First-principles data

1. CsCl-type ammonium chloride (space group P-43m): HSE calculated electronic band gap 6.54 eV
2. rhombohedral Al1 Ga4 N3 Sb2 (space group R3m): DFT-LDA V/N 16.0 A^3/atom